Simulation summary

Q: What does GGA-PBEsol give for LaAuAs (P63/mmc)?
A: The length of lattice vector a is 4.377 Å, the lattice parameter c is 8.349 Å, the ρ_calc is 9.850 g/cm^3, the nearest-neighbor distance averaged over all atoms is 2.777 Å and the minimum nearest-neighbour distance is 2.527 Å.

Q: What does r²SCAN+SOC give for the (110) surface of Ti2NbSb (P4/mmm) (7.3 Å film)?
A: The average DOS within approximately ±0.2 eV of the Fermi level is 1.146 states/eV per atom.